Computed values

Compound  Theory  Remark  Result  experimental value
P4/mmm MnPt(101) on P42/mnm MgF2(101)  r2SCAN+rVV10 with HSE06 band edges  this method failed a lab check: a barrier's change between two metals on one substrate  electron Schottky barrier 3.55 eV; hole Schottky barrier 6.08 eV  -
Pt(001) on ZrO2(101) (tetragonal zirconia structure)  r2SCAN+rVV10 with HSE06 band edges  -  electron Schottky barrier 2.41 eV  -
NdSe(100) contact to Ag$_{3}$PS$_{4}$(100)  r2SCAN+rVV10 with HSE06 band edges  this method failed a lab check: a barrier's change between two metals on one substrate; 4f levels left out  electron Schottky barrier 0.354 eV; hole Schottky barrier 1.94 eV  -
AlB$_{2}$(0001) contact to SiGe(110)  r2SCAN+rVV10 with HSE06 band edges  this method failed a lab check: a barrier's change between two metals on one substrate  electron Schottky barrier 0.628 eV; hole Schottky barrier 0.380 eV  -
δ-NbN(100) contact to Ga$_{2}$AsP(100) [zincblende (110)]  r2SCAN+rVV10 with HSE06 band edges  this method failed a lab check: a barrier's change between two metals on one substrate  electron Schottky barrier 1.33 eV; hole Schottky barrier 0.433 eV  -
Au(111) contact to TeO$_{3}$(0001)  r2SCAN+rVV10 with HSE06 band edges  this method failed a lab check: a barrier's change between two metals on one substrate  electron Schottky barrier 0.210 eV; hole Schottky barrier 2.94 eV  -
interface between Co(0001) and HfO$_{2}$($\bar{1}$11) (baddeleyite type)  r2SCAN+rVV10 with HSE06 band edges  -  electron Schottky barrier 2.06 eV  -
Pm-3n Nb3Au(110) on Pbam Bi2Al4O9(001)  r2SCAN+rVV10 with HSE06 band edges  this method failed a lab check: a barrier's change between two metals on one substrate  electron Schottky barrier 1.14 eV; hole Schottky barrier 2.72 eV  -
Pd(111) contact to SnWO$_{4}$(010)  r2SCAN+rVV10 with HSE06 band edges  this method failed a lab check: a barrier's change between two metals on one substrate  electron Schottky barrier 0.659 eV; hole Schottky barrier 1.12 eV  -
ZrTe(10$\bar{1}$1) contact to SiC(110) (F$\bar{4}$3m)  r2SCAN+rVV10 with HSE06 band edges  this method failed a lab check: a barrier's change between two metals on one substrate  electron Schottky barrier 0.694 eV; hole Schottky barrier 1.53 eV  -
interface between Zr(0001) and BaO-ended cubic perovskite-type BaZrO$_{3}$(001)  r2SCAN+rVV10 with HSE06 band edges  -  electron Schottky barrier 0.433 eV  -
TiN(100) contact to PrN(100)  r2SCAN+rVV10 with HSE06 band edges  this method failed a lab check: a barrier's change between two metals on one substrate; 4f levels left out  electron Schottky barrier -0.468 eV; hole Schottky barrier 0.886 eV  -
Au(111) contact to hexagonal Si$_{3}$N$_{4}$(0001), lattice match 2  r2SCAN+rVV10 with HSE06 band edges  this method failed a lab check: a barrier's change between two metals on one substrate  electron Schottky barrier 4.59 eV; hole Schottky barrier 1.20 eV  Au on Si3N4 (amorphous): Schottky barrier for holes = 1.5 eV (film)
Ag(100) contact to tetragonal BaTiO$_{3}$(100)  r2SCAN+rVV10 with HSE06 band edges  this method failed a lab check: a barrier's change between two metals on one substrate  electron Schottky barrier 0.117 eV; hole Schottky barrier 3.17 eV  -
Pbcn FeAl3Si2(001) on Pm-3m KMnF3(100)  r2SCAN+rVV10 with HSE06 band edges  this method failed a lab check: a barrier's change between two metals on one substrate  electron Schottky barrier 3.31 eV; hole Schottky barrier 1.77 eV  -
ScAl$_{3}$(110) contact to trigonal SiO$_{2}$(01$\bar{1}$1)  r2SCAN+rVV10 with HSE06 band edges  this method failed a lab check: a barrier's change between two metals on one substrate  electron Schottky barrier 2.65 eV; hole Schottky barrier 5.22 eV  -
SrHg(111) contact to Hf$_{2}$N$_{2}$S(0001)  r2SCAN+rVV10 with HSE06 band edges  this method failed a lab check: a barrier's change between two metals on one substrate  electron Schottky barrier -0.116 eV; hole Schottky barrier 1.87 eV  -
RuAl(100) contact to ScPdSb(100)  r2SCAN+rVV10 with HSE06 band edges  this method failed a lab check: a barrier's change between two metals on one substrate  electron Schottky barrier 0.571 eV; hole Schottky barrier -0.171 eV  -
AlB$_{2}$(0001) contact to AlP(110)  r2SCAN+rVV10 with HSE06 band edges  this method failed a lab check: a barrier's change between two metals on one substrate  electron Schottky barrier 0.616 eV; hole Schottky barrier 1.65 eV  -
Y$_{2}$C(0001) contact to Cu$_{2}$CdSiS$_{4}$(010)  r2SCAN+rVV10 with HSE06 band edges  this method failed a lab check: a barrier's change between two metals on one substrate  electron Schottky barrier 0.669 eV; hole Schottky barrier 1.69 eV  -
Ti$_{2}$O$_{3}$(0001) contact to InGaSb$_{2}$(100) [zincblende (110)]  r2SCAN+rVV10 with HSE06 band edges  this method failed a lab check: a barrier's change between two metals on one substrate  electron Schottky barrier 0.130 eV; hole Schottky barrier -0.0174 eV  -
NbP(001) contact to ScAl$_{3}$C$_{3}$(10$\bar{1}$0)  r2SCAN+rVV10 with HSE06 band edges  this method failed a lab check: a barrier's change between two metals on one substrate  electron Schottky barrier 0.454 eV; hole Schottky barrier 0.276 eV  -
Rh(001) on KCl(001) (rock salt structure)  r2SCAN+rVV10 with HSE06 band edges  -  electron Schottky barrier 2.40 eV  -
interface between Ir(111) and β-YF3-type YF$_{3}$(010)  r2SCAN+rVV10 with HSE06 band edges  -  electron Schottky barrier 4.83 eV  -
Fm-3m NdSe(100) on Imma BaPbO3(100)  r2SCAN+rVV10 with HSE06 band edges  this method failed a lab check: a barrier's change between two metals on one substrate; 4f levels left out  electron Schottky barrier -1.31 eV; hole Schottky barrier 1.83 eV  -
Fd-3m HfW2(111) on R-3 La4Ti3O12(0001)  r2SCAN+rVV10 with HSE06 band edges  this method failed a lab check: a barrier's change between two metals on one substrate  electron Schottky barrier 0.514 eV; hole Schottky barrier 3.98 eV  -
Mo$_{3}$Si(110) contact to Ca$_{3}$SiO(100)  r2SCAN+rVV10 with HSE06 band edges  this method failed a lab check: a barrier's change between two metals on one substrate  electron Schottky barrier 0.675 eV; hole Schottky barrier -0.122 eV  -
Ni(111) on BeAl2O4(101) (olivine structure)  r2SCAN+rVV10 with HSE06 band edges  -  electron Schottky barrier 4.73 eV  -
P-3m1 Ta2C(01-11) on F-43m ZnSe(110)  r2SCAN+rVV10 with HSE06 band edges  this method failed a lab check: a barrier's change between two metals on one substrate  electron Schottky barrier 0.108 eV; hole Schottky barrier 2.23 eV  -
InAs(110) with a WSi$_{2}$ overlayer  r2SCAN with HSE06 band edges  this method failed a lab check: a barrier's change between two contacts on one III–V crystal; this method failed a lab check: a barrier's change between two nitrides or other such compounds on Si or Ge  electron Schottky barrier -0.643 eV; hole Schottky barrier 0.892 eV  -
single-layer phosphorene/V(110)  r2SCAN+rVV10 with HSE06 band edges  the sheet didn't stay whole; this method failed a lab check: a barrier's change between two contacts, against spectra  electron Schottky barrier 0.803 eV; hole Schottky barrier 0.715 eV  -
Im-3m Mo(100) on P2/c ScTaO4(010)  r2SCAN+rVV10 with HSE06 band edges  this method failed a lab check: a barrier's change between two metals on one substrate  electron Schottky barrier 1.10 eV; hole Schottky barrier 4.70 eV  -